First-principles data

(100)-oriented 180° domain boundary in polar orthorhombic HfO₂, space group Pca2_1, with the tetragonal pattern kept and the polar layers in register / r2SCAN+rVV10 (remark: not checked against measurements) / wall energy: 276 mJ/m² / barrier for the whole wall to move one step (with oxygen crossing the cation plane): 961.0 mJ/m² / change in polarization across the wall (with oxygen crossing the cation plane): 136.1 μC/cm² / expansion across the wall: 2 pm
(010)-oriented 180° domain boundary in polar orthorhombic ZrO₂, space group Pca2_1, with the tetragonal pattern reversed and the polar layers in register, which is locally Pbca, strained across the polar axis by 0% along a and -3% along b / HSE06 on r2SCAN+rVV10 geometries (remark: not checked against measurements) / wall energy: -37.6 mJ/m² / barrier for the whole wall to move one step (with oxygen crossing the cation plane): 173.9 mJ/m²
w-ZnO with a 180° domain wall on (213̄0), IDB* wall with one kink per 2.5 unit cells, moving by kink propagation, +2% biaxial strain in the basal plane / r2SCAN+rVV10 (remark: not checked against measurements) / wall energy: 177.9 mJ/m² / barrier for the whole wall to move one step: 64.5 mJ/m² / change in polarization across the wall: 152.5 μC/cm²
w-MgSe with a 180° domain wall on (112̄0), a-plane (armchair) inversion domain boundary, -3% basal-plane biaxial strain / r2SCAN+rVV10 (remark: not checked against measurements) / wall energy: 126.7 mJ/m² / barrier for the whole wall to move one step: 129.9 mJ/m² / change in polarization across the wall: 112.4 μC/cm²
w-Al₀.₈₃₃Mg₀.₁₁₁Ta₀.₀₅₆N with a 180° domain wall on (101̄0), inversion domain boundary of zigzag IDB* type, one randomly generated alloy arrangement with 216 sites / r2SCAN+rVV10 (remark: not checked against measurements) / wall energy: 228 mJ/m² / mean barrier for the wall to move one step, held flat: 374 mJ/m²
w-Zn₀.₇₅₀Ca₀.₂₅₀O with a 180° domain wall on (112̄0), armchair IDB, one randomly generated alloy supercell, N = 240 sites / LDA on r2SCAN+rVV10 geometries (remark: not checked against measurements) / wall energy: 164 mJ/m² / mean barrier for the wall to move one step, held flat: 90 mJ/m²
(100)-oriented 180° domain boundary in polar orthorhombic Hf₀.₅Zr₀.₅O₂, space group Pca2_1, with the tetragonal pattern reversed and the polar layers in register, cations ordered in planes that alternate along b / DFT-PBEsol (remark: not checked against measurements) / wall energy: 236.3 mJ/m² / barrier for the whole wall to move one step (with oxygen crossing the cation plane): 51.7 mJ/m² / change in polarization across the wall (with oxygen crossing the cation plane): 133.8 μC/cm²
(010)-oriented 180° domain boundary in polar orthorhombic Zr₀.₉₈₆Si₀.₀₁₄O₂, space group Pca2_1, no phase flip of the tetragonal pattern, polar layers coincident across the wall, a single random decoration of 216 lattice sites / HSE06 on r2SCAN+rVV10 geometries (remark: not checked against measurements; a lower form on the path isn't counted) / wall energy: 201 mJ/m²
w-BeO with a 180° domain wall on (112̄0), a-plane (armchair) inversion domain boundary, +2% basal-plane biaxial strain / DFT-r2SCAN (remark: not checked against measurements) / wall energy: 224.9 mJ/m² / barrier for the whole wall to move one step: 268.7 mJ/m² / change in polarization across the wall: 237.2 μC/cm²
the 180° domain wall on (21-30) in wurtzite GaN, an IDB* with a kink every 2½ cells, whose step moves those kinks, at -4% biaxial strain across the polar axis / DFT-PBEsol (remark: not checked against measurements) / wall energy: 456.2 mJ/m² / barrier for the whole wall to move one step: 285.7 mJ/m² / change in polarization across the wall: 303.2 μC/cm²
head-to-tail 90° domain boundary parallel to (011) in orthorhombic Hf₀.₇₅Zr₀.₂₅O₂ (space group Pca21), a twin that exchanges b and c, by the operation (a,c,b), cations ordered with one Zr in each 12-atom cell / LDA on r2SCAN+rVV10 geometries (remark: not checked against measurements) / wall energy: 351.5 mJ/m² / barrier for the whole wall to move one step (with oxygen staying in its cation tetrahedron): 17.5 mJ/m²
180° (100) domain wall of tetragonal BaTiO₃, equibiaxial strain of -2% transverse to the polar axis / HSE06 on r2SCAN+rVV10 geometries (remark: not checked against measurements) / wall energy: 22.9 mJ/m²
180° domain wall on (112̄0) in R3c LiTaO₃, the Y wall / HSE06 on r2SCAN+rVV10 geometries (remark: not checked against measurements) / wall energy: 74.2 mJ/m² / barrier for the whole wall to move one step: 17.9 mJ/m²
w-Al₀.₅₇₄Mg₀.₂₁₃Hf₀.₂₁₃N with a 180° domain wall on (101̄0), inversion domain boundary of zigzag IDB* type, one randomly generated alloy arrangement with 216 sites / LDA on r2SCAN+rVV10 geometries (remark: not checked against measurements) / wall energy: 183 mJ/m² / mean barrier for the wall to move one step, held flat: 230 mJ/m²
the 180° domain wall on (10-10) in wurtzite Zn0.917Be0.083O, the zigzag inversion boundary IDB*, one random arrangement of 216 sites / PBEsol on r2SCAN+rVV10 geometries (remark: not checked against measurements) / wall energy: 168 mJ/m² / mean barrier for the wall to move one step, held flat: 250 mJ/m²
w-BN with a 180° domain wall on (112̄0), a-plane (armchair) inversion domain boundary, +4% basal-plane biaxial strain / DFT-r2SCAN (remark: not checked against measurements) / wall energy: 766.8 mJ/m² / barrier for the whole wall to move one step: 931.3 mJ/m² / change in polarization across the wall: 402.9 μC/cm²